When a neutral aluminum vacancy (V_Al) in AlTa₄C₃ MAX phase (in the aluminum-rich limit) is calculated with r2SCAN, the formation energy is 1.91 eV.

When a neutral carbon vacancy (V_C) in Ti₂HfC₂ (R3̄m, no. 166) (in the carbon-rich limit) is calculated with r2SCAN, the formation energy is 2.65 eV.

We ran r2SCAN on a neutral O vacancy in SmCuO2 (R-3m) (O-rich) and found that its formation energy is 5.47 eV.

We ran r²SCAN+rVV10 on a neutral tellurium vacancy (V_Te) in InCd₃SbTe₃ (R3m, no. 160) (in the tellurium-rich limit) and found that its formation energy is 2.60 eV.

We ran r2SCAN on a neutral scandium vacancy (V_Sc) in CuPt₂Sc (P4/mmm, no. 123) (in the scandium-rich limit) and found that its formation energy is 3.56 eV.

We ran r²SCAN+rVV10 on a neutral Ge vacancy in Sc2GeTe4 (R-3m) (Ge-rich) and found that its formation energy is -0.74 eV.

When a neutral Cu vacancy in Cu2ZnIn2S5 (I-42d) (Cu-rich) is calculated with r²SCAN+rVV10, the formation energy is 0.78 eV.

When a neutral zinc vacancy (V_Zn) in ZnSc₂N (Cmcm, no. 63) (in the zinc-rich limit) is calculated with r2SCAN, the formation energy is 1.97 eV.

We ran r²SCAN+rVV10 on a neutral Zn vacancy in Th2AgZn3 (Pmm2) (Zn-rich) and found that its formation energy is 1.40 eV.

When a neutral Cu vacancy in LaCu4Al6 (P-6m2) (Cu-rich) is calculated with r2SCAN, the formation energy is 1.19 eV.

We ran r2SCAN on a neutral scandium vacancy (V_Sc) in Pt₅Sc₄Sr (P4/mmm, no. 123) (in the scandium-rich limit) and found that its formation energy is 2.78 eV.

When a neutral Cu vacancy in CuPtTe4 (P2/m) (Cu-rich) is calculated with r2SCAN, the formation energy is 0.68 eV.

We ran r²SCAN+rVV10 on a neutral hafnium vacancy (V_Hf) in Hf₂CuTlSe₅ (Cmcm, no. 63) (in the hafnium-rich limit) and found that its formation energy is 6.40 eV.

We ran r2SCAN on a neutral terbium vacancy (V_Tb) in Ir₂Tb₂Si (C2/c, no. 15) (in the terbium-rich limit) and found that its formation energy is 2.86 eV.

We ran r2SCAN on a neutral bismuth vacancy (V_Bi) in TiMgBi₂O₆ (R3, no. 146) (in the bismuth-rich limit) and found that its formation energy is 5.66 eV.

When a neutral copper vacancy (V_Cu) in CuPtTb₂ (Pmc2₁, no. 26) (in the copper-rich limit) is calculated with r2SCAN, the formation energy is 0.88 eV.

When a neutral oxygen vacancy (V_O) in BiKO₂ (C2/c, no. 15) (in the oxygen-rich limit) is calculated with r2SCAN, the formation energy is 3.45 eV.

We ran HSE06+D3 on a neutral sulfur vacancy (V_S) in InAsS₃ (Cmc2₁, no. 36) (in the sulfur-rich limit) and found that its formation energy is 2.12 eV.

We ran r2SCAN on a neutral Co vacancy in ScFe3Co8Ga4 (R-3m) (Co-rich) and found that its formation energy is 0.32 eV.

When a neutral Y vacancy in Y4Ag3In (R-3m) (Y-rich) is calculated with r2SCAN, the formation energy is 1.68 eV.

When a neutral nitrogen vacancy (V_N) in HfY₄N₅ (R3̄m, no. 166) (in the nitrogen-rich limit) is calculated with r2SCAN, the formation energy is 4.23 eV.

We ran r²SCAN+rVV10 on a neutral tellurium vacancy (V_Te) in Ga₂Cd₃Te₆ (C2, no. 5) (in the tellurium-rich limit) and found that its formation energy is 2.07 eV.

When a neutral Te vacancy in Sb3AsTe6 (P21/m) (Te-rich) is calculated with r²SCAN+rVV10, the formation energy is 1.11 eV.

When a neutral platinum vacancy (V_Pt) in PtHoSb (F4̄3m, no. 216) (in the platinum-rich limit) is calculated with r2SCAN, the formation energy is 1.86 eV.

When a neutral Zn vacancy in Y3Ag2Zn9 (Immm) (Zn-rich) is calculated with r²SCAN+rVV10, the formation energy is 1.24 eV.

When a neutral O vacancy in FeAsO4 (Pnma) (O-rich) is calculated with r²SCAN+U, the formation energy is 2.43 eV.

When a neutral nitrogen vacancy (V_N) in WLa₂N₃ (C2/m, no. 12) (in the nitrogen-rich limit) is calculated with r2SCAN, the formation energy is 2.50 eV.

We ran r2SCAN on a neutral iron vacancy (V_Fe) in Pd₆FeMn (P4/mmm, no. 123) (in the iron-rich limit) and found that its formation energy is 2.00 eV.

When a neutral scandium vacancy (V_Sc) in Al₄Rh₂Sc₅ (Pbam, no. 55) (in the scandium-rich limit) is calculated with r2SCAN, the formation energy is 2.48 eV.

We ran r²SCAN+rVV10 on a neutral Ga vacancy in Ho2GaTe (Cmcm) (Ga-rich) and found that its formation energy is 2.97 eV.

We ran r2SCAN on a neutral Sn vacancy in Pt3Sn2Sb (Cmcm) (Sn-rich) and found that its formation energy is 2.01 eV.

We ran r2SCAN on a neutral sulfur vacancy (V_S) in In₂TeS₄ (I4/m, no. 87) (in the sulfur-rich limit) and found that its formation energy is 1.54 eV.